First-principles data

Compound & System & Functional & Remark & Arrhenius desorption energy E_des of the gaseous product, T = 250 °C [eV] & log10 k_des (k_des in s⁻¹) for the gaseous product at 250 °C \\
\hline
non-crystalline SiO2 with 4.1 surface OH groups per square nanometer & reaction [CH3O3S]* + Hf(NMe2)4 → NMe2* + [CH3O3S]Hf(NMe2)3 (Hf(NMe2)4 = tetrakis(dimethylamido)hafnium) at a full inhibitor layer of methanesulfonic acid (bound by MeSO3H + OH* → CH3SO3* + H2O; 3.4 per nm²), 1.45 nm² surface unit cell, gas-phase pressure of 10 Pa & transition-state theory on optB88-vdW//r2SCAN+rVV10 & not checked against measurements; one patch of a glass that a learned potential made; the separated products may be too high; the slab has a lower form; with estimated vibrations & 1.15 & 10.0 \\